Relaxed structures from a DFT study of these cases:
- bulk polar (Pca21) Hf0.5Zr0.5O2; ordered alloy, stress-free
- bulk hcp Ti; stress-free
- a shorted capacitor of polar (Pca21) Hf0.5Zr0.5O2 (001) between Ti(0001) electrodes; 8 cation planes thick, ordered alloy, hcp Ti strained to fit the film, abrupt single-domain model

They can include metastable forms, forms that only their symmetry keeps from distorting, and reference structures, such as a clean host or a free molecule. Many lattices were held, and may come from another functional. Learned potentials proposed many of the starting structures, and made any amorphous part.

A periodic stack of film and electrode (24 Hf, 96 O, 60 Ti and 24 Zr atoms), relaxed in r2SCAN+rVV10 with its third lattice vector free:
204
Lattice="5.2453 0 0 0.0046 15.1053 0 1.835 -3.0144 33.9878" pbc="T T T"
O 3.423 0.995 0.63
O 3.419 6.062 0.717
O 3.437 10.998 0.669
O 0.793 11.653 0.678
O 0.79 1.615 0.849
O 0.792 6.626 0.785
O 4.068 13.693 1.007
O 1.406 14.105 1.005
O 4.058 3.654 1.085
O 1.407 9.061 1.096
O 1.422 4.006 1.18
O 4.061 8.661 1.201
Zr 2.747 0.039 2.366
Zr 2.78 5.048 2.432
Zr 2.8 10.057 2.45
Hf 0.152 12.743 2.37
Hf 0.154 2.711 2.47
Hf 0.17 7.704 2.473
O 1.905 11.763 3.123
O 4.495 1.033 3.179
O 1.887 1.674 3.227
O 4.546 6.048 3.224
O 1.928 6.731 3.208
O 4.533 11.096 3.189
O 3.81 13.761 3.606
O 1.165 14.114 3.613
O 3.828 3.684 3.691
O 1.195 4.06 3.725
O 3.85 8.712 3.725
O 1.205 9.097 3.688
Hf 5.066 0.003 4.917
Zr 2.458 12.75 4.917
Zr 2.451 2.682 4.985
Hf 5.075 5.033 4.99
Zr 2.461 7.715 4.996
Hf 5.075 10.067 4.973
O 3.333 0.988 5.686
O 0.691 1.667 5.722
O 3.326 6.019 5.711
O 0.695 6.713 5.728
O 3.319 11.052 5.665
O 0.702 11.748 5.682
O 4.033 3.665 6.245
O 1.386 9.089 6.234
O 4.042 13.733 6.176
O 1.399 14.119 6.176
O 1.39 4.05 6.255
O 4.036 8.704 6.253
Zr 2.771 0 7.469
Hf 5.41 2.696 7.501
Zr 2.782 5.05 7.519
Hf 5.412 7.735 7.516
Zr 2.782 10.08 7.499
Hf 5.405 12.766 7.465
O 4.525 1.028 8.235
O 1.904 1.7 8.232
O 1.925 6.755 8.219
O 4.537 11.085 8.223
O 1.915 11.785 8.184
O 4.55 6.046 8.25
O 3.841 13.749 8.718
O 1.196 14.134 8.723
O 3.85 3.68 8.783
O 1.205 4.059 8.789
O 3.85 8.713 8.782
O 1.208 9.105 8.773
Hf 5.08 0.007 9.988
Zr 2.459 2.692 10.036
Hf 5.075 5.03 10.039
Hf 5.053 10.066 10.038
Zr 2.46 12.731 10.012
Zr 2.452 7.742 10.052
O 0.704 6.71 10.748
O 0.666 11.771 10.703
O 3.347 1.017 10.754
O 0.721 1.663 10.82
O 3.333 6.025 10.767
O 3.338 11.075 10.792
O 4.029 13.766 11.223
O 1.386 -0.972 11.257
O 4.052 3.666 11.332
O 1.408 4.049 11.33
O 4.01 8.71 11.331
O 1.365 9.094 11.302
Zr 2.779 0.012 12.527
Hf 5.41 7.71 12.543
Hf 5.389 12.793 12.493
Hf 5.45 2.71 12.582
Zr 2.821 5.043 12.585
Zr 2.754 10.034 12.667
O 1.847 11.794 13.112
O 4.539 1.053 13.347
O 4.584 5.992 13.327
O 1.931 6.737 13.287
O 1.898 1.662 13.408
O 4.43 11.232 13.493
O 3.885 13.781 13.709
O 1.255 -1.013 13.79
O 3.919 8.578 13.841
O 1.118 9.096 13.798
O 3.919 3.631 13.891
O 1.298 4.069 13.888
Zr 2.554 12.526 14.919
Hf 5.146 -0.037 15.017
Hf 5.065 4.985 15.121
Zr 2.38 7.85 15.076
Hf 4.782 10.042 15.141
Zr 2.455 2.707 15.183
O 0.945 11.436 15.93
O 3.745 6.346 15.99
O 1.108 6.383 16.019
O 3.878 -1.177 16.114
O 1.171 1.266 16.099
O 3.812 1.332 16.088
O 1.276 -1.273 16.304
O 0.941 8.853 16.284
O 1.142 3.847 16.423
O 3.814 3.847 16.414
O 3.708 11.456 16.442
O 3.666 8.818 16.54
Zr 2.184 10.231 17.238
Zr 2.573 0.02 17.417
Hf 5.128 2.432 17.378
Hf 5.073 7.413 17.4
Hf 5.116 12.797 17.382
Zr 2.518 5.208 17.508
O 5.976 5.807 18.603
O 3.412 7.069 18.639
O 6.148 11.443 18.64
O 3.385 13.199 18.61
O 6.011 8.661 18.814
O 3.319 10.118 18.949
Ti 4.363 -0.456 19.849
Ti 1.437 1.224 19.922
Ti 4.263 5.598 19.921
Ti 1.685 7.127 19.939
Ti 1.72 13.13 19.852
Ti 1.492 4.117 20.002
Ti 4.239 8.655 20.047
Ti 4.257 11.612 19.972
Ti 4.053 2.547 20.073
Ti 1.599 10.112 20.175
Ti 5.199 -1.952 22.125
Ti 2.466 -0.348 22.069
Ti 5.085 1.059 22.21
Ti 2.379 2.603 22.205
Ti 5.077 4.071 22.175
Ti 2.489 5.565 22.227
Ti 5.195 7.065 22.167
Ti 2.497 8.48 22.236
Ti 2.565 11.825 22.196
Ti 4.966 10.174 22.254
Ti 1.547 -1.88 24.445
Ti 4.167 -0.509 24.389
Ti 1.639 1.046 24.445
Ti 4.245 5.603 24.437
Ti 1.653 10.129 24.377
Ti 4.175 2.627 24.485
Ti 1.555 4.069 24.494
Ti 1.599 7.117 24.514
Ti 4.227 8.576 24.492
Ti 4.267 11.693 24.508
Ti 5.073 1.015 26.605
Ti 2.434 11.633 26.65
Ti 5.09 -1.886 26.728
Ti 2.507 -0.465 26.676
Ti 2.408 2.559 26.728
Ti 5.07 4.17 26.716
Ti 2.525 5.654 26.695
Ti 5.099 7.109 26.718
Ti 2.488 8.678 26.723
Ti 5.168 10.118 26.674
Ti 6.719 0.952 28.934
Ti 4.307 2.545 28.86
Ti 1.674 4.208 28.923
Ti 4.201 11.618 28.941
Ti 1.609 -1.999 28.977
Ti 4.108 -0.385 28.999
Ti 4.173 5.716 29.031
Ti 6.802 7.136 29.047
Ti 4.261 8.612 29.016
Ti 1.65 10.15 28.995
Ti 2.507 2.551 31.006
Ti 5.128 4.059 31.061
Ti 5.178 10.162 31.13
Ti 5.028 -1.916 31.163
Ti 2.318 -0.454 31.24
Ti 5.053 1.119 31.156
Ti 2.542 8.654 31.23
Ti 2.55 11.68 31.164
Ti 2.439 5.55 31.277
Ti 5.084 7.107 31.318
O 6.072 2.567 32.231
O 3.42 3.971 32.228
O 3.306 -1.857 32.426
O 5.777 -0.356 32.409
O 3.154 1.073 32.539
O 5.861 5.544 32.533
Zr 4.201 -0.419 33.829
Hf 6.961 -2.966 33.942
Zr 4.337 4.695 33.93
Hf 6.938 7.016 33.923
Zr 4.321 9.59 33.903
Hf 6.981 2.029 33.979

A periodic stack of film and electrode (24 Hf, 96 O, 60 Ti and 24 Zr atoms), relaxed in r2SCAN+rVV10 with its third lattice vector free:
204
Lattice="5.2453 0 0 0.0046 15.1053 0 1.8588 -2.9841 33.9502" pbc="T T T"
O 3.415 0.994 0.631
O 3.412 6.058 0.715
O 3.431 10.996 0.663
O 0.789 11.66 0.675
O 0.78 1.624 0.842
O 0.784 6.633 0.775
O 4.065 13.693 1.013
O 1.402 14.11 1.011
O 4.052 3.653 1.087
O 1.407 9.063 1.095
O 1.416 4.012 1.181
O 4.059 8.66 1.2
Zr 2.748 0.039 2.377
Zr 2.779 5.046 2.442
Hf 0.152 12.746 2.379
Hf 0.153 2.712 2.475
Hf 0.17 7.705 2.476
Zr 2.8 10.059 2.455
O 1.907 11.769 3.119
O 4.498 1.028 3.175
O 1.889 1.681 3.219
O 4.548 6.043 3.216
O 1.93 6.738 3.198
O 4.536 11.093 3.181
O 3.814 13.757 3.614
O 1.168 14.12 3.619
O 3.83 3.68 3.693
O 1.197 4.064 3.725
O 3.853 8.71 3.723
O 1.207 9.102 3.687
Hf 5.062 0.002 4.927
Zr 2.454 12.753 4.926
Zr 2.448 2.682 4.992
Hf 5.073 5.033 4.994
Zr 2.46 7.718 4.998
Hf 5.074 10.069 4.976
O 3.326 0.982 5.68
O 0.682 1.676 5.71
O 3.321 6.016 5.701
O 0.69 6.721 5.717
O 3.314 11.05 5.655
O 0.698 11.757 5.677
O 4.028 3.663 6.245
O 4.032 8.705 6.25
O 1.383 9.095 6.231
O 4.036 13.732 6.188
O 1.393 14.126 6.182
O 1.384 4.054 6.253
Zr 2.773 0.001 7.482
Hf 5.408 2.695 7.505
Zr 2.782 5.049 7.519
Hf 5.411 7.738 7.514
Zr 2.782 10.086 7.501
Hf 5.409 12.772 7.473
O 4.53 1.018 8.228
O 1.913 1.712 8.209
O 4.551 6.044 8.239
O 1.927 6.761 8.205
O 4.547 11.079 8.202
O 1.92 11.797 8.18
O 3.846 13.745 8.742
O 1.2 14.144 8.729
O 3.852 3.678 8.779
O 1.208 4.064 8.782
O 3.853 8.714 8.775
O 1.21 9.11 8.767
Hf 5.071 0.001 10.005
Zr 2.455 2.69 10.036
Hf 5.075 5.027 10.037
Zr 2.454 7.747 10.044
Hf 5.055 10.076 10.031
Zr 2.451 12.743 10.027
O 3.329 1.002 10.743
O 0.702 6.715 10.735
O 3.319 11.06 10.745
O 0.651 11.79 10.7
O 0.694 1.686 10.773
O 3.332 6.028 10.756
O 1.376 -0.95 11.26
O 4.037 3.666 11.32
O 1.396 4.055 11.32
O 4.012 8.715 11.318
O 1.365 9.098 11.291
O 4.015 13.759 11.275
Hf 5.409 7.712 12.531
Hf 5.412 12.812 12.511
Zr 2.797 0.016 12.56
Hf 5.427 2.685 12.568
Zr 2.81 5.041 12.57
Zr 2.759 10.046 12.643
O 1.893 11.831 13.074
O 4.544 1.028 13.32
O 1.91 1.698 13.342
O 4.576 5.998 13.32
O 1.927 6.74 13.276
O 4.466 11.207 13.426
O 1.273 -0.987 13.789
O 3.92 8.58 13.822
O 1.124 9.104 13.782
O 3.912 13.78 13.82
O 3.906 3.636 13.87
O 1.28 4.072 13.878
Zr 2.539 12.569 14.925
Hf 5.13 -0.1 15.106
Zr 2.428 2.703 15.142
Hf 5.051 4.977 15.105
Zr 2.385 7.86 15.054
Hf 4.792 10.062 15.108
O 0.929 11.441 15.897
O 3.769 1.271 15.978
O 3.737 6.341 15.99
O 1.098 6.387 15.994
O 1.166 1.278 16.066
O 1.341 -1.285 16.261
O 0.954 8.866 16.267
O 1.116 3.83 16.414
O 3.791 3.815 16.386
O 3.702 11.523 16.405
O 3.681 8.841 16.511
Zr 2.196 10.265 17.189
Hf 5.096 2.366 17.314
Hf 5.087 12.87 17.322
Zr 2.662 -0.038 17.376
Hf 5.072 7.433 17.368
Zr 2.49 5.2 17.469
O 3.375 13.228 18.524
O 5.952 5.811 18.576
O 3.435 7.101 18.626
O 6.167 11.464 18.607
O 5.997 8.66 18.803
O 3.336 10.113 18.91
Ti 4.46 -0.453 19.755
Ti 1.729 13.104 19.798
Ti 1.436 1.276 19.862
Ti 4.216 5.57 19.854
Ti 1.693 7.144 19.906
Ti 4.286 11.619 19.887
Ti 4.054 2.472 19.993
Ti 1.54 4.229 19.986
Ti 4.252 8.66 20.052
Ti 1.619 10.129 20.12
O 3.314 4.154 21.02
Ti 2.487 -0.301 21.993
Ti 5.211 -1.925 22.07
Ti 5.054 4.066 22.136
Ti 5.239 7.016 22.14
Ti 2.617 11.836 22.146
Ti 5.104 1.11 22.217
Ti 2.435 2.668 22.182
Ti 2.459 8.533 22.206
Ti 5.022 10.246 22.21
Ti 2.561 5.632 22.28
Ti 4.173 -0.502 24.337
Ti 1.564 -1.832 24.379
Ti 1.689 1.067 24.412
Ti 4.323 5.633 24.437
Ti 4.241 8.605 24.41
Ti 1.69 10.177 24.361
Ti 4.187 2.688 24.478
Ti 1.542 4.077 24.454
Ti 1.624 7.201 24.515
Ti 4.298 11.727 24.472
Ti 2.537 -0.438 26.636
Ti 5.089 1.031 26.554
Ti 2.531 5.663 26.643
Ti 5.181 10.131 26.625
Ti 2.449 11.701 26.607
Ti 5.135 -1.853 26.685
Ti 2.404 2.597 26.702
Ti 5.114 4.219 26.727
Ti 5.099 7.189 26.689
Ti 2.552 8.73 26.706
Ti 4.324 2.556 28.814
Ti 6.731 0.989 28.895
Ti 1.728 4.251 28.899
Ti 4.225 11.647 28.894
Ti 1.636 -1.965 28.951
Ti 4.136 -0.356 28.961
Ti 4.179 5.783 28.994
Ti 6.82 7.153 28.995
Ti 4.305 8.671 29.004
Ti 1.664 10.198 28.958
Ti 2.53 2.587 30.971
Ti 5.148 4.099 31.008
Ti 5.049 -1.878 31.127
Ti 5.077 1.156 31.121
Ti 5.21 10.218 31.107
Ti 2.583 11.713 31.129
Ti 2.341 -0.417 31.204
Ti 2.463 5.592 31.243
Ti 2.556 8.678 31.186
Ti 5.12 7.146 31.285
O 6.096 2.607 32.191
O 3.45 4.014 32.185
O 3.33 -1.817 32.385
O 5.797 -0.32 32.372
O 3.177 1.108 32.502
O 5.882 5.581 32.492
Zr 4.224 -0.383 33.802
Hf 6.98 -2.934 33.912
Hf 6.999 2.06 33.944
Zr 4.363 4.721 33.897
Hf 6.961 7.049 33.892
Zr 4.341 9.625 33.875
